Calculated properties

crystal, space group, method, remark, mixing energy relative to Na2CdSTe and Na2CdSSe in the P3m1 structure [meV/atom]
Na4Cd2S2TeSe, Cm, PBEsol+D3(BJ), doubtful: it includes the strain energy of another functional's geometry, 3.336